Computed values

At the PBEsol ΔSCF on r2SCAN+rVV10 geometries level, a surface Al atom (bonded to F and 3 O; 1.5 Å below the adsorbate-free surface's top heavy atom) beside reacted SiHCl3 (split into Cl2HSi (on O) and Cl (on Al)) on am-Al<sub>2</sub>O<sub>3</sub> with a surface F concentration of 7.2 at./nm² (at a coverage of 0.90/nm²) (remark: its lab check passed, but had no case like this; one small patch, and a learned potential made the glass; the surface is metastable, as it has a lower form; its calibration, in a metal, may not carry over; other products may be lower) shows an Al 2p3/2 core ionization energy (relative to the vacuum level of the surface with no adsorbate, calibrated using one experimental peak) of 80.77 eV.

At the r2SCAN ΔSCF on r2SCAN+rVV10 geometries level, a surface Al atom (bonded to 8 Al, and to N of the adsorbate; level with the adsorbate-free surface's top heavy atom; one of 2 alike) beside the adsorbed product of the step N2H4 → NHNH2* + H* (N2H4 dissociates at a bond to H) on adsorbate-free Al(111) (at a coverage of 0.91/nm²) (remark: its lab check passed, but had no case like this; the product may have lower forms) shows a BE(Al 2p3/2) relative to the Fermi edge with single-line experimental calibration of 73.00 eV, a binding energy offset of the aluminum 2p3/2 photoemission peak from the substrate's own peak of 0.35 eV, an initial-state Al 2p3/2 chemical shift referenced to the substrate signal of 0.32 eV and a core-hole screening contribution to the Al 2p3/2 BE shift relative to the substrate signal of 0.03 eV.